Task: estimate the r²SCAN result for H at the Σ27 (115)[1-10] symmetric tilt grain boundary in fcc Cu (one solute atom per 1.00 nm²) (remark: this method missed its lab check).
Answer: segregation energy from an interstitial site in bulk Cu (negative if bound) (most stable site) -0.14 eV